At the r²SCAN level, a S_Al substitutional defect at the Σ7 (321)[-111] symmetric tilt GB in NiAl (CsCl type) (substituting for Al on the boundary plane, one solute atom per 0.92 nm²) (remark: not checked against measurements; the solute relaxes over 1 Å off that site) shows a bulk-to-segregation-site energy difference for the solute, substitutional in bulk NiAl as reference (negative = exothermic segregation) of -0.89 eV.